Simulation summary

Calculations on ZnSrSbAs [Pnma] with r²SCAN yield a formation energy per atom of -0.78 eV per atom.
Measurements on Te (amorphous) find a formation enthalpy of 2.7 kcal/mol (298 K). Calculations on tellurium [Immm] with GGA-PBE yield a formation energy per atom of 0.09 eV per atom.
In experiments on RuAl (Pm-3m), the formation enthalpy is -120 kJ/mol, or -0.64 eV/atom. Calculations on CsCl-type ruthenium aluminide with r²SCAN yield a formation energy per atom of -0.71 eV per atom.
Calculations on NaAg3HfTe4 [P-43m] with r²SCAN+rVV10 yield a formation energy per atom of -0.53 eV per atom.
With r²SCAN+rVV10, we obtain for Hg4CaF10 [R-3m] a formation energy per atom of -2.18 eV per atom.
With r²SCAN, we obtain for LiMn2Rh5Sb2 [R3m] a formation energy per atom of -0.51 eV per atom.
Calculations on PtNiHf2 [Pmma] with r²SCAN yield a formation energy per atom of -0.83 eV per atom.
Calculations on Ca3EuO4 [P4/mmm] with r²SCAN yield a formation energy per atom of -3.14 eV per atom.
Calculations on EuZrB2O6 [R-3c] with r²SCAN yield a formation energy per atom of -3.14 eV per atom.
With r²SCAN, we obtain for RuRbO3 [R-3] a formation energy per atom of -1.29 eV per atom.
With r²SCAN, we obtain for clinopyroxene NaGe2VO6 a formation energy per atom of -2.10 eV per atom.
Calculations on SrTeO2F4 [P21/m] with r²SCAN yield a formation energy per atom of -2.46 eV per atom.
With r²SCAN+rVV10, we obtain for HfSCl [Pmmn] (no spin) a formation energy per atom of -1.91 eV per atom.
Calculations on Zn2Au3Fe [P-3m1] with GGA-PBE yield a formation energy per atom of -0.08 eV per atom.
With r²SCAN, we obtain for Pb2AgSbTe4 [P4/mmm] a formation energy per atom of -0.22 eV per atom.
Calculations on KFeP [P63/mmc] with r²SCAN yield a formation energy per atom of -0.29 eV per atom.
With r²SCAN+rVV10, we obtain for IrSbP [P2_12_12] a formation energy per atom of -0.58 eV per atom.
Calculations on Cu2CoF9 [P-3m1] with r²SCAN+U yield a formation energy per atom of -1.79 eV per atom.
Calculations on Li6CuFe2O10 [C2/m] with r²SCAN+U yield a formation energy per atom of -1.55 eV per atom.
With GGA-PBE, we obtain for Nb2Sr3O8 [R-3m] a formation energy per atom of -2.90 eV per atom.
Calculations on IrNaGe3 [I4mm] with r²SCAN yield a formation energy per atom of -0.16 eV per atom.
With GGA-PBE, we obtain for Dy5Ge3As [P6_3/mcm] a formation energy per atom of -0.92 eV per atom.
With r²SCAN, we obtain for Fe2VO4 [Pmma] a formation energy per atom of -1.94 eV per atom.
With GGA-PBE, we obtain for ScCaGeH [P-6m2] a formation energy per atom of -0.54 eV per atom.
With r²SCAN+U, we obtain for ScVF6 [R-3] a formation energy per atom of -3.73 eV per atom.
With GGA-PBEsol, we obtain for Pb2Tl5Pd [I4/m] a formation energy per atom of -0.04 eV per atom.
Calculations on RuSbS [F-43m] with GGA-PBE yield a formation energy per atom of -0.25 eV per atom.
With r²SCAN, we obtain for RuLuCa2O6 [P2_1/c] a formation energy per atom of -2.74 eV per atom.
Calculations on HfGa2Te4 [R-3m] with r²SCAN yield a formation energy per atom of -0.67 eV per atom.
Calculations on MnCa4O5 [Cm] with r²SCAN+U yield a formation energy per atom of -2.97 eV per atom.
With r²SCAN+U, we obtain for Fe2Ca3O5 [C2] a formation energy per atom of -2.52 eV per atom.
With HSE, we obtain for ScCsO2 [P6_3/mmc] a formation energy per atom of -2.63 eV per atom.